Q: What does ωB97X-D3(BJ) give for gaseous SiBr2I⁻ (singlet, anion of: dibromoiodosilyl radical)?
A: The zero-point energy correction is 0.080 eV.

Q: What does DFT (LDA) give for layered hexagonal (held flat) AlN with Sc on 8.33% of the cation sites (clamped to the wurtzite phase's (0001) plane at +2% biaxial strain, one quasi-random Al44Sc4N48 cell) (remark: not checked against measurements)?
A: The relative energy with respect to the wurtzite film is 197.6 meV per formula unit.